La2ReO6 (No. 139); PBE; D_calc 7.33 g cm⁻³; cohesive energy Ec 6.53 eV/atom; N(EF) 0.39 per eV per atom
K2Ti2O5 (potassium dititanate) (No. 129); HSE06; calculated smallest direct gap 4.73 eV
SrMn3Cu2Bi4 (No. 164); r2SCAN; D_calc 8.32 g cm⁻³; cohesive energy Ec 3.02 eV/atom; N(EF) 0.315 per eV per atom
ZnMn2O3 (No. 36); r2SCAN; magnetization M 0.00 μB/atom